Crystal & Symmetry & Method & Computed least direct gap [eV] \\
\hline
Zr$_{2}$TiIr$_{3}$BiSb$_{2}$ & I$\bar{4}$m2 & DFT-r2SCAN & 1.47 \\
YTiOF$_{5}$ & I4mm & DFT-r2SCAN & 4.37 \\